Computed values

In experiments on unstrained MnS2 (pyrite, Pa-3), the ordered moment is 5 μB (for Mn). optB88-vdW predicts that MnS₂ [#186] ((0001)-plane biaxial strain: -2.4%) has a DOS within ~0.2 eV of E_F of 0.467 states/eV per atom, a near-E_F spin polarization of -15.28 % and a maximum atom-resolved spin moment of 2.691 Bohr magnetons.
HSE03 predicts that YScSe [#129] has a DOS within ~0.2 eV of E_F of 0.585 states/eV per atom.
DFT-r2SCAN gives PtPd₂Al [#123] (in the PtPd₂In lattice) a DOS within ~0.2 eV of E_F of 0.797 states/eV per atom, a mean Fermi speed of 3.668 10⁵ m/s, a Voigt–Reuss–Hill shear modulus of 44.80 GPa, an E_VRH of 119.3 GPa, a stiffness matrix element C11 of 156.2 GPa and a stiffness matrix element C12 of 88.78 GPa.
DFT (LDA) gives S [#166] a DOS within ~0.2 eV of E_F of 0.817 states/eV per atom and a mean Fermi speed of 4.546 10⁵ m/s.
DFT-r2SCAN predicts that Ti2V3Rh [R-3m] has a DOS within ~0.2 eV of E_F of 0.542 states/eV per atom, a Voigt–Reuss–Hill shear modulus of 73.58 GPa, an E_VRH of 194.9 GPa, a stiffness matrix element C11 of 262.8 GPa, a stiffness matrix element C12 of 125.0 GPa and a stiffness matrix element C13 of 149.0 GPa.
DFT-HSE06 gives ZrAg₂Ga [#225] a DOS within ~0.2 eV of E_F of 0.271 states/eV per atom and a mean Fermi speed of 8.684 10⁵ m/s.
DFT-PBEsol gives ScNiNS [#123] a DOS within ~0.2 eV of E_F of 0.459 states/eV per atom and a mean Fermi speed of 4.901 10⁵ m/s.
rMS-RPBEl predicts that VGe2 [P6222] has a DOS within ~0.2 eV of E_F of 0.618 states/eV per atom.
BEEF-vdW gives LaAgInGa2 [Imm2] a DOS within ~0.2 eV of E_F of 0.328 states/eV per atom.
DFT-HSE06 predicts that BaMgAu [#189] (uniaxial strain ∥ [11-20]: +3%) (remark: doubtful: the cells may differ in a second way, such as a distortion that only some of them made, so their differences needn't come from the stated change) has a DOS within ~0.2 eV of E_F of 0.582 states/eV per atom.
DFT (LDA) gives MgIrZn₂O₆ [#146] (under 10 GPa pressure) a DOS within ~0.2 eV of E_F of 0.588 states/eV per atom.
DFT-r2SCAN predicts that TaVSi₃C₅ [#156] has a DOS within ~0.2 eV of E_F of 0.287 states/eV per atom.
DFT-r2SCAN gives Nb₂CoIr [#31] (ε_biax = -4.5% in the (010) plane, all other strains zero) a DOS within ~0.2 eV of E_F of 0.547 states/eV per atom, an energy difference ΔE with respect to the unstrained lattice of 123.2 meV per atom and an avg. in-plane stress (+ = tension) of -31.28 GPa.
rMS-RPBEl gives TiRu2Al5 [P2/m] (on the lattice of TiNi2Al5) a DOS within ~0.2 eV of E_F of 0.690 states/eV per atom.
DFT-PBEsol gives Ti4FeCo3 [P4/mmm] a DOS within ~0.2 eV of E_F of 0.965 states/eV per atom, a near-E_F spin polarization of 16.56 % and a maximum atom-resolved spin moment of 0.825 Bohr magnetons.
WC predicts that Ba₃BiO [#221] ((111)-plane biaxial strain: +1%) has a DOS within ~0.2 eV of E_F of 0.481 states/eV per atom, an energy difference ΔE with respect to the unstrained lattice of 1.576 meV per atom and an avg. in-plane stress (+ = tension) of 0.768 GPa.
rev-vdW-DF2 predicts that VTiSe₃Te [#6] has a DOS within ~0.2 eV of E_F of 0.595 states/eV per atom, a near-E_F spin polarization of 46.16 % and a maximum atom-resolved spin moment of 1.103 Bohr magnetons.
DFT-r2SCAN predicts that InAl₃N₃As [#8] has a DOS within ~0.2 eV of E_F of 0.181 states/eV per atom.
LDA (VWN) gives SrIrIn₂ [#63] a DOS within ~0.2 eV of E_F of 0.512 states/eV per atom.
SOGGA gives ZrAu2Al [P63/mmc] (-1.6% biaxial strain in the (0001) plane) a DOS within ~0.2 eV of E_F of 0.520 states/eV per atom, an energy difference ΔE with respect to the unstrained lattice of 8.351 meV per atom and an avg. in-plane stress (+ = tension) of -4.619 GPa.
BEEF-vdW predicts that Ag₃CuSe₂ [#155] ((11-20)-plane biaxial strain: -1%) has a DOS within ~0.2 eV of E_F of 0.065 states/eV per atom, an energy difference ΔE with respect to the unstrained lattice of 1.070 meV per atom and an avg. in-plane stress (+ = tension) of -0.733 GPa.
DFT-PBEsol predicts that Co₄Pd [#166] has a DOS within ~0.2 eV of E_F of 0.954 states/eV per atom, a near-E_F spin polarization of -65.51 % and a maximum atom-resolved spin moment of 1.789 Bohr magnetons.
DFT-PBEsol gives Ti₂IrPtNi₂Zn₂ [#115] a DOS within ~0.2 eV of E_F of 0.613 states/eV per atom.
GAM predicts that CaVNO₂ [#140] has a DOS within ~0.2 eV of E_F of 0.185 states/eV per atom.
r2SCAN+D3(BJ) gives AuAgBr5 [C2/m] (+1.6% biaxial strain in the (100) plane, other dimensions held) a DOS within ~0.2 eV of E_F of 0.359 states/eV per atom, an energy difference ΔE with respect to the unstrained lattice of 2.981 meV per atom and an avg. in-plane stress (+ = tension) of 0.914 GPa.
DFT-HSE06 gives Hf₄Ru₅Zn [#123] (under 15 GPa pressure) a DOS within ~0.2 eV of E_F of 0.245 states/eV per atom.
vdW-DF-cx gives Sc₂Zn [#139] a DOS within ~0.2 eV of E_F of 1.385 states/eV per atom and a mean Fermi speed of 1.849 10⁵ m/s.
DFT (LDA) predicts that In₄SnC₂Se [#187] has a DOS within ~0.2 eV of E_F of 0.271 states/eV per atom.
DFT (LDA) gives Pb₄CGe₃ [#156] a DOS within ~0.2 eV of E_F of 0.292 states/eV per atom.
vdW-DF2 gives IrSn₈ [#189] a DOS within ~0.2 eV of E_F of 0.645 states/eV per atom.
DFT-PBEsol predicts that Ru₃Co₂NiAl₂ [#123] has a DOS within ~0.2 eV of E_F of 0.889 states/eV per atom, a near-E_F spin polarization of -8.95 % and a maximum atom-resolved spin moment of 0.979 Bohr magnetons.
DFT-r2SCAN gives Sc₂AuGa₃ [#156] (shear strain of +1.8% between the [0001] and [11-20] directions) a DOS within ~0.2 eV of E_F of 0.228 states/eV per atom, an energy difference ΔE with respect to the unstrained lattice of 1.284 meV per atom and a shearing stress of 1.240 GPa.